Ti4NiBi2 in I4/mcm
functional: r2SCAN+rVV10
volume per atom: 19.1 A^3/atom